DFT results

Within HSE12s, Fe2Co7Ni3 (Cm) is found to have a magnetic moment of 1.9 μB/atom.